DFT results

Within r²SCAN+rVV10, C24H16Cl2CuN2O4 (P-1) is found to have a conduction-band density-of-states effective mass of 2.3 mₑ, an electron effective density of states (Nc) at 300 K of 8.6e+19 cm^-3, an energy distance to the next-lowest conduction band with the same spin orientation of 0.03 eV, an energy separation to the opposite-spin conduction band minimum of 0.03 eV, a hole mass of 48 mₑ and a valence-band density-of-states effective mass of 11 mₑ.
Within r²SCAN+U, MgMn3CrO8 (magnesium manganese chromium oxide) (Cm) is found to have a conduction-band density-of-states effective mass of 3.0 mₑ, an electron effective density of states (Nc) at 300 K of 1.3e+20 cm^-3, an energy distance to the next-lowest conduction band with the same spin orientation of 0.10 eV, a hole mass of 2.8 mₑ, a valence-band density-of-states effective mass of 4.3 mₑ and a valence-band effective DOS at 300 K of 2.3e+20 cm^-3.
Within r²SCAN+rVV10, Cs4As2O5 (Cm) is found to have a conduction-band density-of-states effective mass of 0.95 mₑ, an electron effective density of states (Nc) at 300 K of 2.3e+19 cm^-3, a ΔE to next CB of 0.43 eV, a hole mass of 2.9 mₑ, a valence-band density-of-states effective mass of 2.8 mₑ and a valence-band effective DOS at 300 K of 1.2e+20 cm^-3.
V2O3 (vanadium oxide) (Pbca) was studied in r²SCAN+U, where its conduction-band density-of-states effective mass equals 9.2 mₑ, its electron effective density of states (Nc) at 300 K equals 7e+20 cm^-3, its energy distance to the next-lowest conduction band with the same spin orientation equals 0.00 eV, its hole mass equals 7.3 mₑ, its valence-band density-of-states effective mass equals 8.5 mₑ and its valence-band effective DOS at 300 K equals 6.3e+20 cm^-3.
SrCaHgAs2 (strontium calcium mercury arsenide) (Cmc2_1) was studied in r²SCAN+rVV10, where its conduction-band density-of-states effective mass equals 0.12 mₑ, its electron effective density of states (Nc) at 300 K equals 1e+18 cm^-3, its ΔE to next CB equals 0.51 eV, its hole mass equals 0.26 mₑ, its valence-band density-of-states effective mass equals 0.34 mₑ and its valence-band effective DOS at 300 K equals 4.9e+18 cm^-3.
Within r²SCAN+rVV10, NiSc7I12 (nickel scandium iodide) (R-3) is found to have a conduction-band density-of-states effective mass of 2.5 mₑ, an electron effective density of states (Nc) at 300 K of 9.9e+19 cm^-3, an energy distance to the next-lowest conduction band with the same spin orientation of 0.01 eV, a hole mass of 8.4 mₑ, a valence-band density-of-states effective mass of 4.2 mₑ and a valence-band effective DOS at 300 K of 2.2e+20 cm^-3.
NaSc(SeO3)2 (Pnma) was studied in DFT-r2SCAN, where its conduction-band density-of-states effective mass equals 7.4 mₑ, its electron effective density of states (Nc) at 300 K equals 5e+20 cm^-3, its ΔE to next CB equals 0.00 eV, its hole mass equals 2.0 mₑ, its valence-band density-of-states effective mass equals 3.0 mₑ and its valence-band effective DOS at 300 K equals 1.3e+20 cm^-3.
KAgPuSe3 (Cmcm) was studied in r²SCAN+rVV10, where its conduction-band density-of-states effective mass equals 7.3 mₑ, its electron effective density of states (Nc) at 300 K equals 4.9e+20 cm^-3, its energy distance to the next-lowest conduction band with the same spin orientation equals 0.00 eV, its hole mass equals 1.8 mₑ, its valence-band density-of-states effective mass equals 2.9 mₑ and its valence-band effective DOS at 300 K equals 1.2e+20 cm^-3.
CsLiTiBr6 (cesium lithium titanium bromide) (P312) was studied in r²SCAN+rVV10, where its conduction-band density-of-states effective mass equals 13 mₑ, its electron effective density of states (Nc) at 300 K equals 1.2e+21 cm^-3, its ΔE to next CB equals 0.01 eV, its hole mass equals 5.1 mₑ, its valence-band density-of-states effective mass equals 12 mₑ and its valence-band effective DOS at 300 K equals 1.1e+21 cm^-3.
Within r²SCAN+rVV10, BeAl2Po4 (I-4) is found to have a conduction-band density-of-states effective mass of 0.14 mₑ, an electron effective density of states (Nc) at 300 K of 1.4e+18 cm^-3, a ΔE to next CB of 0.35 eV, a hole mass of 0.43 mₑ, a valence-band density-of-states effective mass of 1.3 mₑ and a valence-band effective DOS at 300 K of 3.6e+19 cm^-3.
Within r²SCAN+rVV10, NaCa3Sb2H (Immm) is found to have a conduction-band density-of-states effective mass of 1.2 mₑ, an electron effective density of states (Nc) at 300 K of 3.1e+19 cm^-3, a ΔE to next CB of 0.12 eV, a hole mass of 0.47 mₑ, a valence-band density-of-states effective mass of 1.0 mₑ and a valence-band effective DOS at 300 K of 2.6e+19 cm^-3.
Within r²SCAN+rVV10, MgZnTe2 (magnesium zinc telluride) (Pmn2_1) is found to have a conduction-band density-of-states effective mass of 0.16 mₑ, an electron effective density of states (Nc) at 300 K of 1.7e+18 cm^-3, a ΔE to next CB of 0.37 eV, a hole mass of 0.68 mₑ, a valence-band density-of-states effective mass of 1.3 mₑ and a valence-band effective DOS at 300 K of 3.9e+19 cm^-3.